crystal & space group & system & functional & remark & result \\
\hline
amorphous InGaZnO$_{4}$ & - & Ga atom (bonded to 4 O; 2.64 Å from the defect) at interstitial H (charge +1; as a hydroxyl; nearest metals Ga at 2.5 Å, Ga at 2.6 Å, In at 2.6 Å, Ga at 2.9 Å and Zn at 3.1 Å) & r2SCAN meta-GGA & not checked against measurements; a learned potential made the glass; without the cell's charged background, about 0.2 eV higher per unit of positive charge; with the core hole its sign may differ & initial-state Ga 1s core-level binding energy shift relative to the Ga average in the defect-free film -0.19 eV; initial-state contribution to the Ga 1s binding energy shift, referenced to the same atom with no defect present 0.12 eV \\
the reaction Mo(NH2)Cl3* → Mo(NH)Cl3* + H* on Mo/N-terminated β-Mo2N(001) & - & - & RPBE//rev-vdW-DF2 & this method puts whole depositions too far uphill; the program warned about an electronic state & surface reaction energy ΔE, each adsorbate in its own cell 0.11 eV \\
aluminum nitride & - & boron-for-aluminum substitution, charge +1, spin 1/2, about Cs symmetry, nucleus: N with 4 Al at 1.88 to 1.91 Å, 2.91 Å from the atom with the most spin, mean of 2 alike & PBEsol on HSE06 geometries & - & ¹⁴N Fermi contact hyperfine constant 2.19 MHz; nitrogen-14 anisotropic hyperfine parameter (A∥ − a)/2 2.92 MHz; e²Qq/h (¹⁴N) 0.21 MHz; spin-up minus spin-down electron count in the atom's Voronoi cell 0.055 electrons \\
otherwise hydrogen-covered In$_{0.25}$Ga$_{0.75}$N(0001) surface & - & reaction Mg(C5H5)2(g) + NH2* → NH(MgC5H5)* + C5H6(g) (exchange with a surface group; the two bonds swap partners) at a surface Ga atom, H on three top atoms in four, a neighbouring Ga bears H, 1.11 nm² cell & r2SCAN+rVV10 & one random arrangement of the alloy & zero-point vibrational energy (ZPVE) correction to the reaction energy between separated reactants and separated products -0.04 eV \\
bare Mo(110) & - & full inhibitor layer of ethanethiol (bound by EtSH → C2H5S* + ½ H2), 1.54 nm² cell, 5.9 molecules per nm² & rev-vdW-DF2//r2SCAN+rVV10 & r2SCAN+rVV10 missed its lab check on layers' densities and losses & total reaction energy of the layer divided by its number of molecules -2.39 eV; reaction energy of putting back the most weakly held molecule -1.91 eV \\
C_O + F near the interface of amorphous Al$_{2}$O$_{3}$ on amorphous InGaZnO$_{4}$ & - & 1.2 Å into the amorphous InGaZnO4 from interface 1 & HSE06 hybrid DFT & one site in one model; includes a wider rearrangement of the stack; not checked against measurements & dissociation energy for release of a free F atom, defect charge q = +2 in both initial and final states 3.78 eV; dissociation energy for release of a free F atom, defect charge q = +1 in both initial and final states 3.60 eV \\
the gas-phase dissociative ionization e⁻ + Si(SiCl3)Cl2 → Si(SiCl3)Cl + Cl⁺ + 2 e⁻ & - & - & CCSD(T)//ωB97X-D3(BJ) & not checked against measurements & 0 K thermochemical limit for the reaction 16.28 eV \\
hydroxylated α-Al$_{2}$O$_{3}$(0001) surface with 15.3 bridging OH groups per nm² & - & Cl atom (in Cl2HHfO; bonded to Hf; accepting an H bond from O; Cl-Hf 2.43 Å) of the adsorbed product of the step O-HfCl3* + H2O → O-HfCl2(OH)* + HCl (earlier: HfCl4 binds at O-H and loses Cl as HCl), coverage 0.73 per nm² & PBEsol ΔSCF on r2SCAN+rVV10 geometries & its lab check passed, but had no case like this; the product may have lower forms & binding energy E$_{b}$ of the chlorine 2p3/2 level with respect to the vacuum level of the surface without adsorbates (calibrated to one measured line) 203.07 eV \\
amorphous 2:1:2 indium-gallium-zinc oxide & - & O atom (bonded to 2 Ga and 1 Zn at 1.86 to 1.97 Å), defect-free, quenched sample 1 & r2SCAN meta-GGA & such values missed their lab check; a learned potential made the glass & ¹⁷O quadrupolar coupling constant C_Q -2.60 MHz; asymmetry parameter η of the electric field gradient tensor 0.59 \\
the reaction Ta(CH3O)* + H* → Ta* + CH3OH* on Al-terminated Al3Ta(110) & - & - & harmonic transition-state theory on r2SCAN+rVV10//rev-vdW-DF2 & the same calculation in rev-vdW-DF2 missed its lab check on barriers; only an estimate, as no saddle converged & log10 of the site-normalized forward rate constant in s⁻¹ at unit coverages, 200 °C -11.2; log10 of the site-normalized forward rate constant in s⁻¹ at unit coverages, 300 °C -7.1; log10 of the site-normalized forward rate constant in s⁻¹ at unit coverages, 400 °C -4.2; log10 k$_{b}$ (s⁻¹ per site, unit coverages) at 300 °C 8.3 \\
free-standing (001) slab of polar orthorhombic (Pca21) ZrO$_{2}$ with 6 cation layers & - & polar axis c, with 1 × (OH⁻ added on the positive face and H⁺ added on the negative face) per 27 Å² cell & r2SCAN+rVV10 & not checked against measurements; sensitive to the arrangement of H & vacuum level (VL) offset of the +P face with respect to the −P face -0.04 eV \\
amorphous SiO$_{2}$ with 4.1 OH/nm² & - & tricarbonyl(1,3-cyclohexadiene)ruthenium adsorbed on a full inhibitor layer of bis(dimethylamino)dimethylsilane (bound by SiMe2(NMe2)2 + H* → SiC4H12N* + C2H7N; 2.1 per nm²), 1.45 nm² cell, gas at 10 Pa & transition-state theory on ωB97M-V//r2SCAN+rVV10 & not checked against measurements; one patch of a glass that a learned potential made; the slab has a lower form; with estimated vibrations & log10 of the equilibrium fractional coverage of the molecular (non-dissociated) precursor state at 250 °C, ignoring its reactions -7.2 \\
gaseous Ir(acac)2 & - & name: bis(acetylacetonato)iridium & binary-encounter-Bethe (BEB) theory on Hartree-Fock orbitals with an ωB97M-V threshold & not checked against measurements; Hartree-Fock's electronic state may differ from DFT's & electron-impact total ionization cross section (TICS) at 50 eV 31.1 Å²; electron-impact total ionization cross section (TICS) at 70 eV 33.7 Å²; electron-impact total ionization cross section (TICS) at 100 eV 33.5 Å²; electron-impact total ionization cross section (TICS) at 200 eV 27.5 Å²; electron-impact total ionization cross section (TICS) at 500 eV 16.6 Å²; electron-impact total ionization cross section (TICS) at 1000 eV 10.2 Å² \\
the reaction WO2(CH3)Cl* → WO2Cl* + CH3* on W(110) & - & - & rev-vdW-DF2 & this method missed its lab check; an earlier saddle may be higher; the saddle is mainly another motion than the bond's breaking & intrinsic activation energy of the surface step, from the adsorbed reactant 0.41 eV \\
amorphous 2:1:1 indium-gallium-zinc oxide & - & O atom (neighbours Ga at 1.90 Å (which has 6 O), Zn at 2.02 Å (4 O), In at 2.12 Å (5 O), In at 2.29 Å (6 O)), defect-free, quenched sample 3 & r2SCAN meta-GGA & not checked against measurements; a learned potential made the glass & initial-state O 1s core-level binding energy shift relative to the O average in the defect-free film 0.05 eV \\
TiAlN2 & I41/amd & H trapped at a vacancy of N, H next to 3 Ti and 3 Al, including the vacancy's formation, H taken from H2 gas, removed N referred to the pure element & PBEsol on rescaled r2SCAN geometries & not checked against measurements & solution energy without ZPE correction 3.67 eV; ZPE-corrected solution energy (ZPE from r2SCAN) 3.70 eV \\